Calculations on Sc$_2$GaGe$_2$ (P4/mbm) with r2SCAN meta-GGA yield a density of states at the Fermi level of 0.46 per eV per atom.
Calculations on DyRhZn (Pnma) with r2SCAN meta-GGA yield a density of states at the Fermi level of 0.44 per eV per atom.
Calculations on Pt$_5$Zn$_2$Ga (Pbam) with r2SCAN meta-GGA yield a density of states at the Fermi level of 0.40 per eV per atom.
With r2SCAN meta-GGA, we obtain for Ni$_2$RuCu (P4/mmm) a density of states at the Fermi level of 0.80 per eV per atom.
Calculations on Ni$_9$GeAs$_2$ (P4/mmm) with r2SCAN meta-GGA yield a density of states at the Fermi level of 0.70 per eV per atom.
With r2SCAN meta-GGA, we obtain for CaPt2AlSn (P4/nmm) a density of states at the Fermi level of 0.53 per eV per atom.
With r2SCAN meta-GGA, we obtain for La$_2$Ni$_9$Ge (Cmmm) a density of states at the Fermi level of 0.68 per eV per atom.
Calculations on Y3Pt8Zn (R3m) with r2SCAN meta-GGA yield a density of states at the Fermi level of 0.48 per eV per atom.